SnTe0.625S0.375 [Pnma], random-alloy phase / r2SCAN+rVV10 / mean nearest neighbour distances (Sn–S): 2.65 Å / mean nearest neighbour distances (Sn–Te): 2.96 Å
AgGaTeSe [Cc], point defect F_Te, at the chemical potential limit most favorable to the defect / r2SCAN+rVV10 with HSE06 band edges / formation energy with Fermi level in mid gap: 1.78 eV
orthorhombic LaYO3 [Pnma], O vacancy, site 8d at 0.19 0.57 0.69 / HSE06 (remark: further charges may be stable) / transition level above valence band (+2/+1): 3.31 eV / transition level below conduction band (+2/+1): 3.02 eV / transition level above valence band (+1/0): 4.28 eV / transition level below conduction band (+1/0): 2.05 eV / transition level above valence band (0/-1): 5.36 eV / transition level below conduction band (0/-1): 0.97 eV
CdSiAsP [I212121], point defect V_Si^{×}, μ_Si at the Si-rich limit / r²SCAN (remark: ends as As on Si's site beside a vacancy of As) / change of net moment: 0.0 μB
CaWO4 [I41/a], interstitial O / r2SCAN with HSE06 band edges (remark: further charges may be stable) / zero phonon line (electron capture at charge -1): 2.49 eV / relaxation energy (electron capture at charge -1): 1.48 eV / mean phonon energy (electron capture at charge -1): 59 meV / lower bound on the Huang Rhys factor (electron capture at charge -1): 25.1 / classical barrier to nonradiative capture (electron capture at charge -1): 0.17 eV / emission peak if radiative (electron capture at charge -1): 1.01 eV
EuGe2-type CaSi2 [P-3m1], (10-11) surface, ending in Si over Ca / r²SCAN / tensile surface stress averaged over directions: 1.4 N/m
monoclinic AlNbO4 [C2/m], Al vacancy / r2SCAN with HSE06 band edges (remark: further charges may be stable) / unpaired electrons (charge +1): 0.00 / unpaired electrons (charge 0): 1 / unpaired electrons (charge -1): 0.00 / unpaired electrons (charge -2): 1 / unpaired electrons (charge -3): 0.00
Ag4CdSi2S7 [Cc], self-trapped electron / r²SCAN (remark: no self-trapped carrier was found) / trapping energy: 0.00 eV
FeTi2(PO4)3 [R-3c] / r2SCAN+U / magnetisation: 0.26 T
BaAg5In [Pnma], Ag and In on each other's sites, charge: 0 / r²SCAN / energy to exchange two nearby atoms: 0.26 eV
2H-SrNiO3(11-20), terminated by O over SrNiO / r2SCAN+U / surface energy: 1.10 J/m²
maricite-type AgMgVO4, point defect Mo_V / r2SCAN with HSE06 band edges (remark: further charges may be stable) / unpaired electrons (charge +1): 0.00 / unpaired electrons (charge 0): 1
Zn0.257Cd0.743Te [F-43m], random-alloy phase / HSE06 / theoretical band gap: 1.71 eV
YMoB4(211) [Pbam], terminated by YMoB4 over YMoB4 / r²SCAN / work function: 4.01 eV
C8H4F3N [P21/c], point defect S_F, defect on 4e at 0.2, 0.61, 0.25, at the chemical potentials of the phases the host would decompose to / r2SCAN+rVV10 with HSE06 band edges / formation energy with Fermi level at valence band top (charge +1): 0.50 eV / formation energy with Fermi level at valence band top (charge 0): 1.77 eV / formation energy with Fermi level at valence band top (charge -1): 4.54 eV
Sc0.25Y0.75VO4 [I41/a], random-alloy phase / r²SCAN / mixing energy: 7.3 meV/atom / interaction parameter: 0.232 eV per shared site / density: 4.66 g/cm³ / volume above Vegard's law: 0.1 %